crystal; system; method; remark; result
parallel bilayer of CdI2-type PbCl2 on InSe in AbbA CaB stacking; atomic planes listed from the bottom, A/B/C for anions, layers strained to share one in-plane unit cell; HSE06 on r²SCAN+rVV10 geometries; not checked against measurements; calculated band gap 2.07 eV
wurtzite AlN alloyed with In at 4.17% of the cation sites; relaxed lattice parameters and positions (zero stress), one Al46In2N48 SQS, no configurational averaging; DFT (LDA); the same calculation in HSE06 missed its lab check; calculated band gap (counting any defect levels) 3.98 eV
lutetium-doped Al0.67Sc0.33N, rocksalt phase, doping level 2.08% of cation sites; relaxed lattice parameters and positions (zero stress), one Al31Sc16LuN48 SQS, no configurational averaging; HSE06 on r²SCAN+rVV10 geometries; this method missed its lab check; calculated band gap (counting any defect levels) 2.30 eV
Sn-doped monoclinic ZrO2 (P21/c) with 25% of cation sites substituted; relaxed lattice parameters and positions (zero stress), one Zr24Sn8O64 SQS, no configurational averaging; hybrid DFT (HSE06); not checked against measurements; calculated band gap (counting any defect levels) 5.09 eV
monoclinic P21/c phase of HfO2 with 1.56% uncompensated vacancies on the O sublattice; Hf32O63 supercell in its lowest-energy orientation, clamped to the +2% biaxially strained (001) plane of the polar phase; HSE06 on r²SCAN+rVV10 geometries; not checked against measurements; calculated band gap (counting any defect levels) 2.70 eV
MoS2 monolayer on a polar CuInP2S6 monolayer; commensurate 2×2 on 1×1 cell with the polar layer strained, its dipole moment away from MoS2, contact on the side without Cu; rev-vdW-DF2; not checked against measurements; calculated band gap 0.86 eV
the 180° domain wall on (11-20) in wurtzite SiC; the armchair inversion boundary, at -2% biaxial strain across the polar axis; HSE06 on r²SCAN+rVV10 geometries; "not checked against measurements; small changes of the gap are unreliable"; "calculated band gap (of a single domain, on the supercell's k-mesh) 2.90 eV; calculated band gap (with the walls, on the supercell's k-mesh) 3.08 eV; valence band edge relative to a single domain's -0.04 eV; conduction band edge relative to a single domain's 0.14 eV"
layered hexagonal GaN co-doped with 4.17 cat% Ca and 2.08 cat% Nb, held flat; relaxed lattice parameters and positions (zero stress), one Ga45Ca2NbN48 SQS, no configurational averaging; DFT-PBEsol; the same calculation in HSE06 missed its lab check; calculated band gap (counting any defect levels) 1.34 eV